Computed values

Cs4Rb2BiSb (P-6m2); r²SCAN + spin-orbit coupling; energy separation of the spin-split valence bands: 14 meV; spin-splitting parameter α of the valence band: 0.17 eV Å; spin splitting of the conduction band: 0.00 meV
ScMgRu (Cmcm); DFT (r2SCAN); modulus of the magnesium nuclear quadrupole coupling e²Qq/h: 4.46 MHz; highest NQR transition frequency for Mg: 1.19 MHz; main component Vzz of the EFG tensor at Ru: 5.64 ×10²¹ V/m²; Ru-site field-gradient asymmetry parameter: 0.46; modulus of the ruthenium nuclear quadrupole coupling e²Qq/h: 62.7 MHz; highest NQR transition frequency for Ru: 18.1 MHz
MgMnAs (P4/nmm); hybrid DFT (HSE06); calculated Eg: 0.00 eV
MnAl2Sb2(PO4)6 (R-3); r²SCAN+U; average Bader volume of Mn: 12.2 Å^3; average Bader volume of Al: 3.1 Å^3; average Bader volume of Sb: 8.4 Å^3; average Bader volume of P: 2.7 Å^3; average Bader volume of O: 15.3 Å^3
IrP3O9 (Cc); hybrid DFT (HSE06); calculated minimum direct band gap: 4.30 eV; bandgap calculated with spin–orbit coupling (SOC): 4.14 eV; calculated minimum direct band gap with spin-orbit coupling: 4.14 eV
Li12Mn2O9 (P1); r²SCAN+U; effective density of states for holes at T = 300 K: 5.7e+20 per cm³; splitting between the top valence band and the next same-spin band: 0.17 eV; energy distance to the opposite-spin VBM: 1.34 eV
CaCoC (P21/c); DFT (r2SCAN); modulus of rigidity: 45.2 GPa; Young's modulus: 119 GPa; Poisson ratio (ν): 0.32; mass density: 4.29 g/cm^3; bulk modulus: 100 GPa; AU: 1.8
Mg2PdIn5 (Cmcm); DFT (r2SCAN); dNN(Mg–Pd): 2.75 Å; dNN(Pd–In): 2.79 Å; nearest-neighbour spacing d(In–In): 3.08 Å